NaCuBi2O2S2 (P-4m2) by WC → effective mass of electrons 0.21 mₑ